First-principles data

r2SCAN gives NiCoB2 (space group Amm2) a volume of 7.8 Å³ per atom.

r2SCAN+rVV10 gives C26H26F6N8O6Si (space group P-1) a field gradient Vzz (Si) of -1.09 ×10²¹ V/m² and a field gradient's asymmetry (Si) of 0.58.

r2SCAN gives the 155Gd Mössbauer spectrum of Gd2CBr (space group P63/mmc) an isomer shift against a source in SmPd3 (Gd) of 0.39 mm/s, a quadrupole coupling (Gd) of 4.47 mm/s, a field gradient Vzz (Gd) of 10.2 ×10²¹ V/m² and a field gradient's asymmetry (Gd) of 0.00.

r2SCAN+rVV10 shifted to the HSE06 gap gives Ac2TeS2 (space group P-3m1) an onset of direct absorption at 1 per μm of 3.69 eV, a calculated onset above band gap of 0.60 eV, an onset of direct absorption at 10 per μm of 3.94 eV, a direct absorption at 589 nm of 0.00 per μm and an efficiency of an ideal solar cell 0.5 μm thick by direct absorption of 0.6 %.

r2SCAN predicts that LaGaSn (space group Cc) has an absorption of a small sphere in water (400 to 700 nm) of 11 μm²/μm³ and an absorption of a small sphere in water (700 to 1350 nm) of 4.9 μm²/μm³.

r2SCAN+rVV10 gives C3F4 (space group Pbcn) a mean electron effective mass of 0.68 electron masses.

r2SCAN gives Y2RhSn4 (space group Amm2) a colour CIELAB (L*) of 77, a colour CIELAB (a*) of 0.00, a colour CIELAB (b*) of 2 and a colour CIELAB (C*) of 2.

r2SCAN gives CaAuGa3 (space group I4mm) a plasma frequency of 6.04 eV, a rms Fermi velocity of 9.23 ×10⁵ m/s, a resistivity times mean free path of 12.8 ×10⁻¹⁶ Ω m², a lowest plasma frequency of 5.83 eV, a highest plasma frequency of 6.14 eV and a resistivity times mean free path along best axis of 12.4 ×10⁻¹⁶ Ω m².